First-principles data

## MgSn₃ (I4/mmm), neutral missing Sn atom (site 2 of 2), 32-atom supercell
BEEF-vdW results
electronic DOS in a window of about ±0.4 eV centered on the Fermi energy: 0.539 states/eV per atom

## MnIr₃Al₂(101̄0) (P3̄m1), 11.0 Å thick
PBEsol+DMFT results
highest long-lived on-site d-electron moment in the paramagnetic (PM) phase: 3.579 μ_B
maximum instantaneous local moment of a d shell: 3.743 μ_B

## H₄NI (P4/nmm), sheet, 2L
HSE06+D3 results
remark: doubtful: two programs disagree under rVV10
thickness t measured between outermost atomic centres: 8.176 Å

## Ni5GaSe2 (I4/mmm)
r2SCAN results
remark: doubtful: it includes the strain energy of another functional's geometry
formation energy per atom: -0.36 eV atom⁻¹

## MgPd₂Zn (I4/mmm), neutral N interstitial, 32-atom supercell
HSEsol results
electronic DOS in a window of about ±0.4 eV centered on the Fermi energy: 0.195 states/eV per atom

## AuCoO₂ (P6₃/mmc), neutral antisite Co on the Au sublattice, 32-atom supercell
LC-ωPBE results
total spin moment per cell: 2 μ_B

## Ir₂PdGa₃(110) (P4/mmm), 8.2 Å thick
v2-sregTM results
WF: 4.94 eV

## Tl2ZrBr6 (C2/m), (110) surface, 11.9 Å film
LAK results
remark: doubtful: the cells may differ in a second way, such as a distortion that only some of them made, so their differences needn't come from the stated change
computed VBM–CBM gap: 3.23 eV

## W₂Mo₃S₅Se₅ (Cm)
r2SCAN+rVV10 results
formation energy per atom: -0.87 eV atom⁻¹

## alpha-Li₂IrO₃ (C2/m)
SevenNet-l3i5 (machine-learned potential) results
volume per atom: 9.4 Å3/atom

## RbKAg₂Te₂(112̄0) (P3̄m1), 9.5 Å thick
WC results
ionization potential: 4.20 eV

## Mo₂Sb₃ (C2/m)
HSE06 results
remark: doubtful: it includes the strain energy of another functional's geometry
formation energy per atom: -0.02 eV atom⁻¹